Calculated properties

La7Pd3 (P63mc, #186), single manganese impurity atom by r2SCAN => ΔH_sol(Mn on Pd site) 0.47 eV, Pd-site substitutional solution enthalpy of Mn at solute saturation 0.50 eV, relaxation volume of Mn on the Pd site 5.9 Å³